At the PBEsol on r2SCAN+rVV10 geometries level, a substrate-free ZrO2 film with a thickness of 6 cation layers, cut parallel to the (100) plane of the polar Pca21 crystal (polar axis: c, substitution: 3 O → 2 N, substitutions per face per cell: 1, cell area: 26 Å²) (remark: not checked against measurements; the bare film is only metastable) shows a reaction energy per 3 O replaced by 2 N in the bare film, consuming NH3 and releasing H2O (negative if favorable) of 4.755 eV.